DFT results

At the r2SCAN+rVV10 level, the SrPd2Bi2 (010) surface [P2_1/m] shows a work function φ of 3.98 eV.

According to r2SCAN+rVV10, the Ti3NbO8 (102) surface [P2/m] has a work function φ of 4.91 eV.

At the r2SCAN level, the Nb4N5 (100) surface [I4/m] shows a work function φ of 3.74 eV.

According to r2SCAN, the PbZr2O2 (103) surface [I4/mmm] has a work function φ of 3.81 eV.

At the r2SCAN level, the Y4IrTe (201) surface [Pnma] shows a work function φ of 2.94 eV.

According to PBEsol, the Mo3Ir (321) surface [Pm-3n] has a work function φ of 4.39 eV.

According to r2SCAN, the NbPd7 (021) surface [Cmmm] has a work function φ of 4.92 eV.

According to r2SCAN, the In3Te2 (0001) surface [R-3m] has a work function φ of 5.05 eV.

According to r2SCAN, the (110) surface of Y3Sb2Te [I4/mmm] has a work function φ of 3.30 eV.

At the r2SCAN level, the Zr2Cu (213) surface [I4/mmm] shows a work function φ of 3.63 eV.

At the r2SCAN+rVV10 level, the (110) surface of Ag2TeS2 [C2/m] shows a work function φ of 4.54 eV.

According to r2SCAN, the (131) surface of Zr5Cu6 [Cmmm] has a work function φ of 4.08 eV.

According to r2SCAN, the Hf3Sn (10-10) surface [P6_3/mmc] has a work function φ of 4.09 eV.

At the r2SCAN level, the Hf3AlN (010) surface [Cmcm] shows a work function φ of 4.76 eV.

According to r2SCAN+rVV10, the Ca5Au4 (102) surface [P2_1/c] has a work function φ of 2.99 eV.

According to r2SCAN, the ordered V3Ge0.5Si0.5 (201) surface [Pm-3] has a work function φ of 4.35 eV.

According to r2SCAN, the (10-10) surface of Y10Sn3Sb3 [P-62m] has a work function φ of 3.97 eV.

At the r2SCAN+rVV10 level, the CaIn (211) surface [Pm-3m] shows a work function φ of 3.33 eV.

At the r2SCAN level, the ordered Hf0.8Zr0.2N (001) surface [I4/m] shows a work function φ of 2.15 eV.

According to r2SCAN, the C15 ScNi2 (211) surface (spin-restricted) has a work function φ of 3.92 eV.

At the r2SCAN level, the Y4ZrSi3 (2-1-12) surface [P-31m] shows a work function φ of 3.27 eV.

According to r2SCAN, the ZrFe3Si2 (21-32) surface [P6/mmm] has a work function φ of 4.24 eV.

According to r2SCAN, the (110) surface of FeBi2 [I4/mcm] has a work function φ of 4.18 eV.

According to r2SCAN, the Sc5O6 (001) surface [C2/m] has a work function φ of 3.25 eV.